Calculated properties

Ti2Ta [P6/mmm], (10-11) surface, 6.8 Å film; PET-MAD-S 1.6 (machine-learned potential) (remark: doubtful: the cells may differ in a second way, such as a distortion that only some of them made, so their differences needn't come from the stated change); surface energy: 2.40 J/m²
CuCo2Sc4 [R-3m], (0001) surface, 21.1 Å film; HSE06 (remark: doubtful: it includes the strain energy of another functional's geometry); surface energy: 1.16 J/m²